hybrid DFT (HSE06) run on W₄Mo₅ in I4/mmm, #139, (110) slab, thickness t = 6.7 Å finished: average DOS within approximately ±0.2 eV of the Fermi level = 0.643 states/eV per atom